Computed values

Within transition-state theory on ωB97M-V//r2SCAN+rVV10, the reaction O-[C3H9Si]* + SiH(NMe2)3 → O-SiH(NMe2)2* + [C3H9Si]NMe2 (SiH(NMe2)3 = tris(dimethylamino)silane) at a full inhibitor layer of (dimethylamino)trimethylsilane (bound by SiMe3(NMe2) + H* → SiC3H9* + C2H7N; 2.8 per nm²) on OH-terminated amorphous SiO₂ (4.1 OH nm⁻²) (in-plane cell area 1.45 nm², pressure of the gas 10 Pa) (remark: not checked against measurements; one patch of a glass that a learned potential made; the slab has a lower form; with estimated vibrations) is found to have a lg(k/s⁻¹) for the reaction starting from the adsorbed state, 250 °C of -14.5.
The reaction ZnEt2 → ZnEt* + Et* (ZnEt2 = diethylzinc) on Mo(110) (clean surface) (in-plane cell area 1.12 nm², pressure of the gas 10 Pa) was studied in transition-state theory on rev-vdW-DF2//r2SCAN+rVV10 (remark: this method missed its lab check on sticking probabilities; the saddle may be that of another motion), where its lg(k/s⁻¹) for the reaction starting from the adsorbed state, 250 °C equals 12.4.
The reaction O-H* + Ru(cymene)(chd) → O-Ru(chd)(cymene·H)* (Ru(cymene)(chd) = (1,3-cyclohexadiene)(p-cymene)ruthenium) on Cu₂O(100) surface bearing 5.6 bridging OH groups per nm², representing the native oxide of copper (in-plane cell area 1.43 nm², pressure of the gas 10 Pa) was studied in transition-state theory on rev-vdW-DF2//r2SCAN+rVV10 (remark: this method missed its lab check on sticking probabilities; a lower path may exist; crowded by its periodic images; with estimated vibrations), where its lg(k/s⁻¹) for the reaction starting from the adsorbed state, 250 °C equals -6.0.
The reaction C3H9Si* + H2 → C3H10Si + H* at a full inhibitor layer of hexamethyldisilazane (bound by SiMe3(NHSiMe3) + H* → SiC3H9* + SiC3H11N; 2.7 per nm²) on OH-terminated amorphous Al₂O₃ (7.2 OH nm⁻²) (in-plane cell area 1.11 nm², pressure of the gas 10 Pa) was studied in transition-state theory on optB88-vdW//r2SCAN+rVV10 (remark: r2SCAN+rVV10 missed its lab check on layers' densities and losses; one patch of a glass that a learned potential made; the slab has a lower form; with estimated vibrations), where its lg(k/s⁻¹) for the reaction starting from the adsorbed state, 250 °C equals -11.9.
The reaction [C6H6N]* + CoCp2 → C5H5* + [C6H6N]Co(C5H5) (CoCp2 = bis(cyclopentadienyl)cobalt) at a full inhibitor layer of aniline (bound by aniline → C6H6N* + ½ H2; 5.4 per nm²), less one molecule per cell, on Cu(111) (clean surface) (in-plane cell area 1.48 nm², pressure of the gas 10 Pa) was studied in transition-state theory on rev-vdW-DF2//r2SCAN+rVV10 (remark: not checked against measurements; a lower path may exist; an inhibitor lifts off the surface, over an unknown barrier; from a constrained structure, not a true saddle; with estimated vibrations), where its lg(k/s⁻¹) for the reaction starting from the adsorbed state, 250 °C equals -29.7.
Within transition-state theory on rev-vdW-DF2//r2SCAN+rVV10, the reaction Ru(tmm)(CO)3 → C7H5O3Ru* + H* (by C-H scission; Ru(tmm)(CO)3 = tricarbonyl(trimethylenemethane)ruthenium) at a full inhibitor layer of butanethiol (bound by BuSH → C4H9* + S* + ½ H2; 2.7 per nm²), less one molecule per cell, on W(110) (clean surface) (in-plane cell area 1.48 nm², pressure of the gas 10 Pa) (remark: not checked against measurements; a lower path may exist; from a constrained structure, not a true saddle; other bonds change too; the inhibitors move aside, over an unknown barrier; the top may be a constrained point on the way into the layer; with estimated vibrations) is found to have a lg(k/s⁻¹) for the reaction starting from the adsorbed state, 250 °C of -12.7.
The reaction MoO2(acac)* + H2 → MoHO(OH)(acac)* on β-Si3N4(0001) with 6.0 OH and 6.0 NH per nm², carrying the product of O-H* + MoO2(acac)2 → O-MoO2(acac)* + Hacac (in-plane cell area 1.50 nm², pressure of the gas 10 Pa) was studied in transition-state theory on HSE06-D3(BJ)//r2SCAN+rVV10 (remark: not checked against measurements; the slab has a lower form; with estimated vibrations), where its lg(k/s⁻¹) for the reaction starting from the adsorbed state, 250 °C equals -5.6.
The reaction O-[C4H12NSi]* + HfCp(NMe2)3 → O-Hf(C5H5)(NMe2)2* + [C4H12NSi]NMe2 (HfCp(NMe2)3 = (cyclopentadienyl)tris(dimethylamido)hafnium) at a full inhibitor layer of bis(dimethylamino)dimethylsilane (bound by SiMe2(NMe2)2 + H* → SiC4H12N* + C2H7N; 1.7 per nm²) on amorphous HfO2 with 6.7 OH per nm² (1.19 nm² cell, gas at 10 Pa) was studied in transition-state theory on ωB97M-V//r2SCAN+rVV10 (remark: not checked against measurements; a higher saddle may lie on the way; an unconfirmed saddle; one patch of a glass that a learned potential made; other bonds change too; with estimated vibrations), where its lg(k/s⁻¹) for the reaction starting from the adsorbed state, 250 °C equals -10.1.
The reaction Ru(C6H6)(chd) → Ru(chd)* + C6H6* (Ru(C6H6)(chd) = (benzene)(1,3-cyclohexadiene)ruthenium) at a full inhibitor layer of butanethiol (bound by BuSH → C4H9S* + ½ H2; 5.7 per nm²) on Ru(0001) (clean surface) (in-plane cell area 1.57 nm², pressure of the gas 10 Pa) was studied in transition-state theory on optB88-vdW//r2SCAN+rVV10 (remark: not checked against measurements; a surface atom is drawn up, over an unknown barrier; from a constrained structure, not a true saddle; the top may be a constrained point on the way into the layer; with estimated vibrations), where its lg(k/s⁻¹) for the reaction starting from the adsorbed state, 250 °C equals -54.3.
Within transition-state theory on rev-vdW-DF2//r2SCAN+rVV10, the reaction MoO2Br2 → MoO2Br* + Br* on amorphous MoO3 with 4.1 OH per nm² (a model of molybdenum's native oxide) (1.46 nm² cell, gas at 10 Pa) (remark: this method missed its lab check on sticking probabilities; from a constrained structure, not a true saddle; one patch of a glass that a learned potential made; with estimated vibrations) is found to have a lg(k/s⁻¹) for the reaction starting from the adsorbed state, 250 °C of 7.8.
The reaction MoCl5 → MoCl4* + Cl* at a full inhibitor layer of butanethiol (bound by BuSH + OH* → C4H9S* + H2O; 2.7 per nm²) on OH-terminated amorphous TiO₂ (4.1 OH nm⁻²) (in-plane cell area 1.46 nm², pressure of the gas 10 Pa) was studied in transition-state theory on HSE06-D3(BJ)//r2SCAN+rVV10 (remark: not checked against measurements; from a constrained structure, not a true saddle; one patch of a glass that a learned potential made; with estimated vibrations), where its lg(k/s⁻¹) for the reaction starting from the adsorbed state, 400 °C equals 5.3.
Within transition-state theory on rev-vdW-DF2//r2SCAN+rVV10, the reaction Ru(tmm)(CO)3 → Ru(tmm)(CO)2* + CO (Ru(tmm)(CO)3 = tricarbonyl(trimethylenemethane)ruthenium) at a full inhibitor layer of aniline (bound by aniline + OH* → C6H6N* + H2O; 3.9 per nm²), less one molecule per cell, on OH-terminated amorphous Ta₂O₅ (4.7 OH nm⁻²) (in-plane cell area 1.27 nm², pressure of the gas 10 Pa) (remark: not checked against measurements; one patch of a glass that a learned potential made; the slab has a lower form; with estimated vibrations) is found to have a lg(k/s⁻¹) for the reaction starting from the adsorbed state, 250 °C of -5.7.
The reaction [C2H2N3]* + Ru(EtCp)2 → EtCp* + [C2H2N3]Ru(EtCp)* (Ru(EtCp)2 = bis(ethylcyclopentadienyl)ruthenium) at a full inhibitor layer of 1,2,4-triazole (bound by triazole → C2H2N3* + ½ H2; 5.6 per nm²) on clean (100)-oriented TiN surface (in-plane cell area 1.78 nm², pressure of the gas 10 Pa) was studied in transition-state theory on rev-vdW-DF2//r2SCAN+rVV10 (remark: not checked against measurements; from a constrained structure, not a true saddle; with estimated vibrations), where its lg(k/s⁻¹) for the reaction starting from the adsorbed state, 250 °C equals -74.1.
The reaction O-H* + Ru(EtCp)2 → O-Ru(EtCp)* + EtCpH (Ru(EtCp)2 = bis(ethylcyclopentadienyl)ruthenium) at a full inhibitor layer of butanethiol (bound by BuSH + OH* → C4H9S* + H2O; 5.2 per nm²) on amorphous InGaZnO4 with 6.9 OH per nm² (1.16 nm² cell, gas at 10 Pa) was studied in transition-state theory on optB88-vdW//r2SCAN+rVV10 (remark: not checked against measurements; from a constrained structure, not a true saddle; one patch of a glass that a learned potential made; the slab has a lower form; with estimated vibrations), where its lg(k/s⁻¹) for the reaction starting from the adsorbed state, 250 °C equals -43.1.
Within transition-state theory on optB88-vdW//r2SCAN+rVV10, the reaction O-[C3H9Si]* + Hf(NMe2)4 → O-Hf(NMe2)3* + [C3H9Si]NMe2 (Hf(NMe2)4 = tetrakis(dimethylamido)hafnium) at a full inhibitor layer of (dimethylamino)trimethylsilane (bound by SiMe3(NMe2) + H* → SiC3H9* + C2H7N; 3.0 per nm²), less one molecule per cell, on hydroxylated ZrO₂(1̄11) in the monoclinic phase, with 4.5 bridging OH/nm² (in-plane cell area 1.33 nm², pressure of the gas 10 Pa) (remark: not checked against measurements; from a constrained structure, not a true saddle; with estimated vibrations) is found to have a lg(k/s⁻¹) for the reaction starting from the adsorbed state, 250 °C of -5.6.
Within transition-state theory on rev-vdW-DF2//r2SCAN+rVV10, the reaction [C4H9S]* + HfCl4 → Cl* + [C4H9S]HfCl3 at a full inhibitor layer of butanethiol (bound by BuSH + OH* → C4H9S* + H2O; 5.7 per nm²), less one molecule per cell, on wurtzite CoO(0001) with 5.7 bridging OH per nm² (a model of cobalt's native oxide) (1.40 nm² cell, gas at 10 Pa) (remark: not checked against measurements; from a constrained structure, not a true saddle; the constraint may raise the top; the products lie above the transition state; this method nearly closes the oxide's gap; with estimated vibrations) is found to have a lg(k/s⁻¹) for the reaction starting from the adsorbed state, 250 °C of 0.0.